Calculated properties

| Formula | System | Theory | Remark | Average angle between the molecular tails and the surface normal [°] |
|---|---|---|---|---|
| bare rutile GeO2(110) | ordered monolayer of the phosphonic acid C8H19O3P (R-PO(OH)2 → RPO3H* + H*, R = octyl, H* on a surface anion), 3.74 molecules per nm², 2 per cell | rev-vdW-DF2 | this kind of calculation missed its lab check; sensitive to the slab's thickness; such tilts were far too large; a proton has passed between the heads, so the equation gives their average form | 49.5 |